Calculated properties

monoclinic Ta₆Mo₃Fe (P2₁/m)
functional: r2SCAN meta-GGA
N(EF): 0.64 per eV per atom

Ba3Pd2Ga9 (Immm)
functional: r2SCAN meta-GGA
occupation n_5p per Ba atom: 5.9
mean energy of the filled barium 5p states measured from the Fermi level: -13.85 eV
occupation n_4d per Pd atom: 9.3
mean energy of the filled palladium 4d states measured from the Fermi level: -3.44 eV
occupation n_4s per Ga atom: 1.2
mean energy of the filled gallium 4s states measured from the Fermi level: -6.21 eV

orthorhombic Y₁₁Fe₄Ga₉ (Cmmm)
functional: r2SCAN meta-GGA
average Y Bader charge: 1.43 e
average Fe Bader charge: -1.09 e
average Ga Bader charge: -1.26 e

orthorhombic MgPd₆Au₅ (Immm)
functional: r2SCAN meta-GGA
mean imaginary dielectric constant ε₂ due to interband transitions at wavelengths of 800 to 2500 nm: 31

Sr2AgSi2 (C2/m)
functional: r2SCAN meta-GGA
lightness (L*): 68
a* (CIELAB colour): -2
b* coordinate in CIELAB colour space: -1
CIELAB chroma C*: 2

Y4SiSe2S (P2/m)
functional: r2SCAN meta-GGA
spectral reflectance R(λ) at 450 nm: 26 %
spectral reflectance R(λ) at 550 nm: 29 %
spectral reflectance R(λ) at 633 nm: 27 %
spectral reflectance R(λ) at 650 nm: 26 %

AgGeTeS (Cm)
functional: r2SCAN+rVV10
formation enthalpy: -0.09 eV/atom

triclinic C₃₄H₁₈O₂₀Sr₅ (P1̄)
functional: r2SCAN+rVV10
mean Bader basin volume V_Bader of Sr: 16.8 Å^3
mean Bader basin volume V_Bader of H: 6.6 Å^3
mean Bader basin volume V_Bader of C: 9.1 Å^3
mean Bader basin volume V_Bader of O: 15.5 Å^3

orthorhombic NbCoB (Pnma)
functional: r2SCAN meta-GGA
formation enthalpy: -0.52 eV/atom

rhombohedral Ta₂CSe₂ (R3̄m)
functional: r2SCAN+rVV10
electric field gradient (EFG) Vzz at selenium nuclei: -5.80 ×10²¹ V/m²
η of the EFG at Se: 0.00

K4ZnBi2 (C2221)
functional: r2SCAN shifted to the HSE06 gap+SOC
static refractive index n(0): 2.75
electronic dielectric constant: 7.58
optical constant n at 589 nm: 3.31
birefringence in the long-wavelength limit: 0.754
birefringence at 589 nm: 1.020
E_onset (direct absorption, α = 1/μm): 1.15 eV

orthorhombic In₂Pa₂S₅ (Cmce)
functional: r2SCAN+rVV10
atomic volume: 24.4 A^3/atom